We ran r2SCAN on AgBaF$_{5}$(001) (P-1) (7.6 Å film) and found that its surface energy γ is 0.22 J m⁻².
We ran r²SCAN+rVV10 on Ni$_{2}$SeTe$_{2}$(001) (P-1) (9.9 Å film) (remark: doubtful: it includes the strain energy of another functional's geometry) and found that its surface energy γ is 0.22 J m⁻².
We ran rev-vdW-DF2 on ordered Sn$_{0.2}$Ge$_{0.8}$Te(010) (Cm) (8.4 Å film) (remark: doubtful: it includes the strain energy of another functional's geometry) and found that its surface energy γ is 0.36 J m⁻².
We ran BEEF-vdW on CoMgRuSi(110) (F-43m) (8.2 Å film) (remark: doubtful: it includes the strain energy of another functional's geometry) and found that its surface energy γ is 1.74 J m⁻².
We ran r²SCAN+rVV10 on Pt$_{3}$Ti$_{2}$Zn(100) (C2/m) (8.2 Å film) (remark: doubtful: it includes the strain energy of another functional's geometry) and found that its surface energy γ is 2.25 J m⁻².
We ran HSE06 on Ba$_{2}$S$_{2}$Se$_{2}$Ta(100) (I4/mmm) (7.2 Å film) (remark: doubtful: it includes the strain energy of another functional's geometry) and found that its surface energy γ is 0.54 J m⁻².
We ran PBEsol on Ge$_{2}$NbRu$_{3}$(101) (P4/mmm) (11.4 Å film) and found that its surface energy γ is 2.28 J m⁻².
We ran GAM on the (10-10) surface of Zn6S5Se (P31m) (5.7 Å film) (remark: doubtful: it includes the strain energy of another functional's geometry) and found that its surface energy γ is 0.39 J m⁻².
We ran PBEsol on CuSiZr(001) (Pnma) (10.8 Å film) and found that its surface energy γ is 2.51 J m⁻².
We ran HSE06 on CaInNSr(110) (Cmcm) (10.6 Å film) (remark: doubtful: it includes the strain energy of another functional's geometry) and found that its surface energy γ is 0.88 J m⁻².
When As$_{2}$Pt$_{2}$Sr(010) (P2$_{1}$/c) (8.9 Å film) is calculated with r2SCAN (remark: doubtful: the cells may differ in a second way, such as a distortion that only some of them made, so their differences needn't come from the stated change), the surface energy γ is 0.67 J m⁻².
When NaO$_{4}$S(001) (P-1) (17.3 Å film) is calculated with LDA (remark: doubtful: it includes the strain energy of another functional's geometry), the surface energy γ is 0.35 J m⁻².
We ran SevenNet-l3i5 (machine-learned potential) on Cd$_{2}$OSe(100) (Pnma) (12.0 Å film) and found that its surface energy γ is 0.37 J m⁻².
We ran PBEsol on CaRh$_{2}$Si$_{2}$(100) (I4/mmm) (6.1 Å film) and found that its surface energy γ is 1.85 J m⁻².
We ran PBEsol on Ga$_{3}$Ir$_{2}$Pd(101) (P4/mmm) (8.4 Å film) and found that its surface energy γ is 1.93 J m⁻².
We ran r²SCAN+SOC on Ga$_{2}$SnSrZn(100) (Imm2) (6.7 Å film) and found that its surface energy γ is 0.66 J m⁻².
We ran PET-OMAD-S (machine-learned potential) on AlAuCa(100) (P4/nmm) (10.7 Å film) and found that its surface energy γ is 0.95 J m⁻².
We ran PET-OMat-S (machine-learned potential) on MoNiP$_{2}$Sr(100) (I-4m2) (7.8 Å film) and found that its surface energy γ is 1.28 J m⁻².
When CFe$_{2}$Sc$_{2}$Sn$_{2}$(010) (C2/m) (6.7 Å film) is calculated with HSE06 (remark: doubtful: it includes the strain energy of another functional's geometry), the surface energy γ is 1.57 J m⁻².
When Al$_{5}$Co$_{2}$Cu$_{2}$Ir(010) (C2/m) (8.0 Å film) is calculated with PBEsol, the surface energy γ is 1.91 J m⁻².
We ran HSE06 on N$_{6}$Sc$_{5}$Zr(010) (C2/m) (14.3 Å film) (remark: doubtful: it includes the strain energy of another functional's geometry) and found that its surface energy γ is 2.92 J m⁻².
When CrTi$_{2}$Zn(110) (P4/mmm) (10.8 Å film) is calculated with vdW-DF2 (remark: doubtful: it includes the strain energy of another functional's geometry), the surface energy γ is 1.95 J m⁻².
When the (110) surface of FeCo4Al3 (P4/mmm) (8.0 Å film) is calculated with PBEsol, the surface energy γ is 2.45 J m⁻².
We ran r²SCAN+SOC on SeSiY$_{2}$(101) (I4$_{1}$/amd) (10.3 Å film) (remark: doubtful: it includes the strain energy of another functional's geometry) and found that its surface energy γ is 0.96 J m⁻².